compound; symmetry; functional; remark; enthalpy of formation [eV atom⁻¹]; lab value
trigonal Pt2MgSrSi2; P-3m1; HSE06; -; -0.9; -
tetragonal AgAuZr; I4mm; mBEEF; -; -0.4; -
In3AlP2As2; Cmm2; r2SCAN; -; -0.4; -
rhombohedral Al3RhS6; R-3; r2SCAN+SOC; -; -1.0; -
Ca2HgO3; R-3m; r2SCAN; -; -2.3; -
tetragonal InAgCa2; P4/mmm; LDA; -; -0.4; -
BaTl2Te4; Cccm; r2SCAN+D3(BJ); doubtful: it includes the strain energy of another functional's geometry; -0.7; -
monoclinic Nb2PdTe6; C2/m; r2SCAN+rVV10; -; -0.5; -
triclinic Ga4SeSTe4; P1; vdW-DF-cx; -; -0.4; -
monoclinic SnAg2BeTe2Se2; C2; PBEsol; -; -0.2; -
rhombohedral Ga2In3P4Sb; R3m; PBEsol; -; -0.2; -
triclinic ordered MgAs0.5P3.5; P1; PET-OMAD-S (machine-learned potential); -; -0.3; -
rhombohedral Ag2AuCo; R3m; SOGGA; doubtful: it includes the strain energy of another functional's geometry; 0.2; -
Ag3AlGa2Se6; C2; PBEsol; -; -0.4; -
ZrAgCd2; P4/mmm; MACE-MPA-0 (machine-learned potential); -; 0.0; -
NaHS; P21/m; LDA; -; -0.8; NaHS (R-3m): formation enthalpy = -237.23 kJ/mol (298 K)